First-principles data

Calculations on SrMoO4 in P21/m with DFT-HSE06 yield a density of 4.381 g/cm³, a mean distance to the nearest neighbour of 1.868 Å, a lattice constant a of 4.346 Å, a lattice constant b of 5.820 Å, a lattice constant c of 7.430 Å and a β of the conventional cell of 92.84 °. In the lab, SrMoO4 (I41/a) shows a density of 4.662 g/cm³ (298 K).